| compound | case | theory | remark | out-of-plane electric field in the film (negative if it opposes the polarization) [MV/cm] |
|---|---|---|---|---|
| short-circuited W(110)/Pca2_1-Hf₀.₅Zr₀.₅O₂(001)/W(110) heterostructure | 8 cation planes thick, ordered alloy, bcc W strained to fit the film, abrupt single-domain model, polarization counted from cubic fluorite, with 1/2 O removed and 1/2 N added for each outermost cation at its top interface, polarized away from the top interface | r2SCAN+rVV10 | not checked against measurements | 2.6 |